Calculated properties

r2SCAN molecular dynamics run on molybdenum (100) (clean starting surface, added chlorine coverage 1.3 nm⁻²), recoil ejection of MoCl from the surface, MoCl kicked as a unit along the outward surface normal, shared ligands included, bound by 9 Mo-Mo and 1 Cl-Mo bonds, Mo 2.11 Å below the topmost atom, 0.79 nm² supercell, T = 0 K, one 8.232 eV recoil trajectory finished: magnetic moment within the MoCl's atomic spheres (at 15.9 fs) = 0.00 μB, magnetic moment within the MoCl's atomic spheres (at 33.59 fs) = 2.67 μB, magnetic moment within the MoCl's atomic spheres (at 53.54 fs) = 3.22 μB, magnetic moment within the MoCl's atomic spheres (at 76.5 fs) = 3.54 μB, magnetic moment within the MoCl's atomic spheres (at 101.5 fs) = 3.81 μB, magnetic moment within the MoCl's atomic spheres (at 131 fs) = 3.94 μB